## Ba5Cr5O14(10-12) surface (P-3m1)
r²SCAN results
electron work function: 3.1 eV

## ThCr2Si2-type Co2P2Sm(0 0 1) surface
r²SCAN results
electron work function: 2.3 eV

## MnP-type NiSi (Pnma), (011) surface, no spin
GGA-PBEsol results
electron work function: 4.7 eV
measured: NiSi (Pnma): work function = 4.82 eV

## Si4W3(1 0 3) surface (I4/mmm)
r²SCAN results
electron work function: 5.0 eV

## GaNiV2(1 1 0) surface (Immm)
r²SCAN results
electron work function: 4.1 eV

## Ag6Zn7(20-25) surface (R-3m)
r²SCAN results
electron work function: 4.5 eV

## AlHf3N2(10-10) surface (P6_3/mmc)
r²SCAN results
electron work function: 3.4 eV

## BaBi2KO6(1 0 0) surface (I-42m)
r²SCAN results
electron work function: 5.8 eV

## S6Ti3V(11-23) surface (R-3)
r²SCAN results
electron work function: 5.0 eV

## Co4Ir5(0 1 0) surface (Immm)
r²SCAN results
electron work function: 4.7 eV

## Bi3HgLi4(1 1 2) surface (P4/mmm)
r²SCAN+rVV10 results
electron work function: 3.7 eV

## Fe5Ge(0001) surface (P-3m1)
r²SCAN results
electron work function: 4.6 eV

## Sc5BS4 (I4/m), (001) surface
r²SCAN results
electron work function: 3.0 eV

## MoNb6Ru(1 1 2) surface (I4/mmm)
r²SCAN+rVV10 results
electron work function: 3.9 eV

## CuGe4Zr2(1 5 1) surface (Cmcm)
r²SCAN results
electron work function: 4.3 eV

## CNTa4(01-13) surface (P-3m1)
r²SCAN results
electron work function: 4.2 eV

## GePd8(3 0 1) surface (I4/mmm)
r²SCAN+rVV10 results
electron work function: 5.1 eV

## IrMn8(0 0 1) surface (I4/mmm)
r²SCAN results
electron work function: 3.9 eV

## BaLa2O2(01-13) surface (P-3m1)
r²SCAN results
electron work function: 2.3 eV

## C14 Fe2Mo(21-30) surface
r²SCAN results
electron work function: 4.1 eV

## Be2Ni3Si(11-20) surface (P-3m1), spin-unpolarized
r²SCAN+rVV10 results
electron work function: 5.2 eV

## Rh3Y(11-24) surface (P6_3/mmc)
r²SCAN results
electron work function: 4.1 eV

## Ca3Ni4Si4(1 0 7) surface (Immm), spin-unpolarized
r²SCAN results
electron work function: 3.7 eV

## Fe3Pd5(1 1 1) surface (Cmmm)
r²SCAN results
electron work function: 4.4 eV

## CaMg8(3 0 1) surface (I4/mmm)
r²SCAN results
electron work function: 3.6 eV

## Co9HoMg2(10-11) surface (R-3m)
r²SCAN results
electron work function: 3.4 eV

## Cr2AlC MAX phase (P63/mmc), (10-10) surface, no spin
GGA-PBEsol results
electron work function: 4.4 eV

## OScTi(10-13) surface (P-3m1)
r²SCAN results
electron work function: 3.3 eV

## Nb3Si(0 0 1) surface (I-4)
r²SCAN results
electron work function: 4.3 eV

## Ag2CdMg(1 1 0) surface (Fm-3m)
r²SCAN results
electron work function: 4.3 eV

## Al2Ir3Ti(10-12) surface (P-3m1)
r²SCAN results
electron work function: 4.9 eV

## HfSb (P213), (210) surface
r²SCAN results
electron work function: 4.4 eV